At the r²SCAN level, V₂CoNiGe₂ in P-4m2, no. 115 shows a largest spin moment on one atom of 0.660 μB.
At the LDA+U level, Sr₂CoMnO₅ in P4/mmm, no. 123 shows a largest spin moment on one atom of 3.566 μB.
Experiment gives MnS (α, Fm-3m) an ordered moment of 5 μB (for Mn, low temperature, neutron diffraction). At the TPSS level, MnS in R-3m shows a largest spin moment on one atom of 4.154 μB.
According to BLYP, Mg₂VBr₆ in P-31m, no. 162 has a largest spin moment on one atom of 2.689 μB.
According to GGA-PBEsol, a neutral calcium vacancy defect (Vac_{Ca}) in Ca₂NI in R-3m, no. 166 (28-atom simulation cell) (remark: doubtful) has a largest spin moment on one atom of 0.182 μB.
According to GGA-PBEsol, a nitrogen-on-oxygen substitution (N_{O}) (next to 1 Si and 1 Ti) in TiSiO₄ in P321, no. 150 (doped with 12.5% nitrogen) (remark: doubtful) has a largest spin moment on one atom of 0.274 μB.
According to DFT-LDA, an isolated sheet of FePS₃ in C2/m, no. 12 (N = 2 layers) has a largest spin moment on one atom of 2.993 μB.
At the GGA-PBE level, a neutral silicon vacancy defect (Vac_{Si}) (site 1 of 3) in Ge₃Si₃N₈ in Pm, no. 6 (28-atom simulation cell) (remark: doubtful) shows a largest spin moment on one atom of 0.327 μB.